PET-OMat-S (machine-learned potential) predicts that Fe2Sb3 in R-3c, rhombohedral has a ΔH_f of 0.04 eV per atom. BEEF-vdW gives Ta14SiGe in Cmmm, orthorhombic (remark: doubtful: it includes the strain energy of another functional's geometry) a ΔH_f of -0.01 eV per atom. SevenNet-l3i5 (machine-learned potential) gives Li3OsO4 in C2/m, monoclinic (remark: not the ground state) a ΔH_f of -1.58 eV per atom. PET-OMat-S (machine-learned potential) gives Ag2Zn3Ga2 in C2/m, monoclinic (remark: doubtful: it relaxed to a cell whose proportions differ from the given one's by over 8%) a ΔH_f of 0.00 eV per atom. DFT-HSE06 predicts that Ag6NiRh2Au3 in Cmmm, orthorhombic has a ΔH_f of 0.09 eV per atom. DFT (LDA) predicts that Hf2Ni in I4/mcm, tetragonal (remark: doubtful: it includes the strain energy of another functional's geometry) has a ΔH_f of -0.35 eV per atom. mBEEF predicts that CuTaNbSb3 in I2_12_12_1, orthorhombic has a ΔH_f of -0.18 eV per atom. r²SCAN+rVV10 gives FeMn2Pd2Ni3 in P2/m, monoclinic (remark: not the ground state) a ΔH_f of -0.15 eV per atom. DFT (LDA) gives La2Zn2AsSbO2 in P4mm, tetragonal (remark: doubtful: it includes the strain energy of another functional's geometry) a ΔH_f of -1.89 eV per atom. WC predicts that LaLuRh5B4 in Fmm2 (remark: doubtful: it includes the strain energy of another functional's geometry) has a ΔH_f of -0.70 eV per atom. DFT-HSE06 predicts that Mg2ZnHgTe4 in Pm has a ΔH_f of -0.73 eV per atom. DFT-PBEsol gives CuMnGaSeS2 in P1 (remark: not the ground state) a ΔH_f of -0.49 eV per atom. AM05 predicts that Lu5Sc3C6 in P1, triclinic (remark: doubtful: it includes the strain energy of another functional's geometry) has a ΔH_f of -0.44 eV per atom. DFT (LDA) gives MgPd8 in I4/mmm, tetragonal (remark: doubtful: it includes the strain energy of another functional's geometry) a ΔH_f of -0.21 eV per atom. WC gives La6SbTe3S2 in C2/m, monoclinic (remark: doubtful: it includes the strain energy of another functional's geometry) a ΔH_f of -1.76 eV per atom. PET-OMat-S (machine-learned potential) predicts that NiAu4Cu5 in P4/mmm, tetragonal has a ΔH_f of -0.03 eV per atom. DFT-r2SCAN predicts that In4B4P2Sb3As3 in Fmm2, orthorhombic has a ΔH_f of 0.11 eV per atom. DFT-PBEsol predicts that B2 LuCd has a ΔH_f of -0.30 eV per atom. DFT-PBEsol gives ZnNbF6 in P312, trigonal a ΔH_f of -2.66 eV per atom. DFT-HSE06 predicts that Mg2Zn3Se4Te in R3m, rhombohedral has a ΔH_f of -0.98 eV per atom. DFT-PBEsol predicts that ZrNi2Cu in I4/mmm, tetragonal has a ΔH_f of -0.34 eV per atom. DFT-r2SCAN predicts that LuPd2Au2 in C2/m has a ΔH_f of -0.69 eV per atom. DFT-r2SCAN predicts that TiV2 in P6_3/mmc, hexagonal has a ΔH_f of 0.08 eV per atom. PET-OMat-S (machine-learned potential) gives MgZnPb4Sn2Se4S4 in Pm a ΔH_f of -0.58 eV per atom. DFT-HSE06 predicts that ZrTi3N4 in I4/mmm, tetragonal (remark: doubtful: it includes the strain energy of another functional's geometry) has a ΔH_f of -1.77 eV per atom. DFT-PBEsol gives Zn4Si3GeAs8 in C2, monoclinic a ΔH_f of -0.11 eV per atom. DFT (LDA) predicts that Mg3Pd in P6_3/mmc, hexagonal (remark: doubtful: it includes the strain energy of another functional's geometry) has a ΔH_f of -0.41 eV per atom. PET-OMat-S (machine-learned potential) gives Sc6AgTe2 in P-62m, hexagonal a ΔH_f of -0.59 eV per atom. MACE-MPA-0 (machine-learned potential) gives Ti5Cu2Ni in I4/mmm, tetragonal a ΔH_f of -0.11 eV per atom. PET-MAD-S 1.6 (machine-learned potential) predicts that Ag7Al3 in P-1, triclinic has a ΔH_f of -0.02 eV per atom. LAK predicts that HfSnGeSiO8 in Imm2, orthorhombic has a ΔH_f of -2.55 eV per atom. BEEF-vdW gives LaLuW2O8 in C2 (remark: doubtful: it includes the strain energy of another functional's geometry) a ΔH_f of -2.67 eV per atom.